Task: estimate the transition-state theory on HSE06-D3(BJ)//r2SCAN+rVV10 result for the reaction O-H* + Hf(NO3)4 → O-Hf(NO3)3* + HNO3 at a full inhibitor layer of aniline (bound by aniline + OH* → C6H6N* + H2O; 4.2 per nm²), less one molecule per cell, on amorphous HfO2 with 6.7 OH per nm² (1.19 nm² cell, gas at 10 Pa) (remark: not checked against measurements; from a constrained structure, not a true saddle; one patch of a glass that a learned potential made; with estimated vibrations).
Answer: Arrhenius activation energy Ea with the adsorbed state as initial state, T = 250 °C 0.65 eV, decadic logarithm of the rate coefficient in s⁻¹ for reaction out of the adsorbed state at 250 °C 3.8 and log10 of the reaction probability per impingement at T = 250 °C -7.4

Task: estimate the transition-state theory on r2SCAN+rVV10 result for the reaction C-H* + RuO4 → C-(RuO4·H)* on α-cristobalite SiO2(101) slab terminated with OCH3 at 4.9 groups/nm² (surface cell area 1.63 nm², p = 10 Pa) (remark: this method missed its lab check on sticking probabilities).
Answer: Arrhenius activation energy Ea with the adsorbed state as initial state, T = 250 °C 0.81 eV, log10 of the attempt frequency for reaction from the adsorbed state in s⁻¹ at 250 °C 11.0, decadic logarithm of the rate coefficient in s⁻¹ for reaction out of the adsorbed state at 250 °C 3.2, log10 of the reverse rate constant in s⁻¹ at 250 °C -6.1 and log10 of the reaction probability per impingement at T = 250 °C -8.4

Q: What does transition-state theory on optB88-vdW//r2SCAN+rVV10 give for the reaction Si2Cl6 → Si(SiCl3)Cl2* + Cl* at a full inhibitor layer of butanethiol (bound by BuSH → C4H9S* + ½ H2; 5.6 per nm²), less one molecule per cell, on bare TiN(100) (1.78 nm² cell, gas at 10 Pa) (remark: not checked against measurements; from a constrained structure, not a true saddle; the inhibitors move aside, over an unknown barrier; the reference layer relaxed to a lower form; the top may be a constrained point on the way into the layer; with estimated vibrations)?
A: The Arrhenius activation energy Ea with the adsorbed state as initial state, T = 400 °C is 1.31 eV, the decadic logarithm of the rate coefficient in s⁻¹ for reaction out of the adsorbed state at 400 °C is 2.0 and the log10(r_fwd / s⁻¹) per site at 400 °C, reverse reaction neglected is -7.2.

Q: What does transition-state theory on r2SCAN+rVV10 give for the reaction [C4H9S]* + Hf(MeCp)2Me2 → Me* + [C4H9S]Hf(MeCp)2Me (Hf(MeCp)2Me2 = dimethylbis(methylcyclopentadienyl)hafnium) at a full inhibitor layer of butanethiol (bound by BuSH → C4H9S* + ½ H2; 5.7 per nm²) on Ru(0001) (clean surface) (surface cell area 1.57 nm², p = 10 Pa) (remark: not checked against measurements; a structure isn't fully relaxed; an inhibitor lifts off the surface, over an unknown barrier; from a constrained structure, not a true saddle; with estimated vibrations)?
A: The Arrhenius activation energy Ea with the adsorbed state as initial state, T = 250 °C is 3.59 eV, the log10 of the attempt frequency for reaction from the adsorbed state in s⁻¹ at 250 °C is 11.2, the decadic logarithm of the rate coefficient in s⁻¹ for reaction out of the adsorbed state at 250 °C is -23.4 and the log10 of the reaction probability per impingement at T = 250 °C is -37.1.

Q: What does transition-state theory on r2SCAN+rVV10 give for the reaction ZrCl4 → ZrCl3* + Cl* at a full inhibitor layer of butanethiol (bound by BuSH → C4H9S* + ½ H2; 6.1 per nm²) on bare W(110) (1.48 nm² cell, gas at 10 Pa) (remark: not checked against measurements; from a constrained structure, not a true saddle; the top may be a constrained point on the way into the layer; with estimated vibrations)?
A: The Arrhenius activation energy Ea with the adsorbed state as initial state, T = 250 °C is 3.59 eV, the log10 of the attempt frequency for reaction from the adsorbed state in s⁻¹ at 250 °C is 12.1, the decadic logarithm of the rate coefficient in s⁻¹ for reaction out of the adsorbed state at 250 °C is -22.4 and the log10 of the reaction probability per impingement at T = 250 °C is -36.1.

Task: estimate the transition-state theory on r2SCAN+rVV10 result for the reaction [C6H6N]* + HfCp2Me2 → Me* + [C6H6N]Hf(C5H5)2Me (HfCp2Me2 = bis(cyclopentadienyl)dimethylhafnium) at a full inhibitor layer of aniline (bound by aniline → C6H6N* + ½ H2; 5.4 per nm²) on Cu(111) (clean surface) (surface cell area 1.48 nm², p = 10 Pa) (remark: not checked against measurements; a higher saddle may lie on the way; a surface atom is drawn up, over an unknown barrier; an inhibitor lifts off the surface, over an unknown barrier; from a constrained structure, not a true saddle; includes a rearrangement of the surface; the top may be a constrained point on the way into the layer; with estimated vibrations).
Answer: Arrhenius activation energy Ea with the adsorbed state as initial state, T = 250 °C 2.15 eV, log10 of the attempt frequency for reaction from the adsorbed state in s⁻¹ at 250 °C 12.0, decadic logarithm of the rate coefficient in s⁻¹ for reaction out of the adsorbed state at 250 °C -8.7, log10 of the reverse rate constant in s⁻¹ at 250 °C 0.9 and log10 of the reaction probability per impingement at T = 250 °C -22.9